Computed values

compound & space group & system & method & volume [Å³ per atom] \\
\hline
Cu2Al3 & P-3m1, #164 & - & DFT (r2SCAN) & 14.5 \\
RhCuAl & Imma & at 12 GPa & DFT (PBE) & 13.4 \\